Calculated properties

| Formula | Symmetry | System | Theory | Defect formation enthalpy ΔH_f [eV] |
|---|---|---|---|---|
| Cd3Zn2S2Te3 | Cm, #8 | neutral vacant sulfur site (VS) (next to 3 Cd and 1 Zn), 30-atom supercell, referenced to the pure elements | DFT-r2SCAN | 3.3 |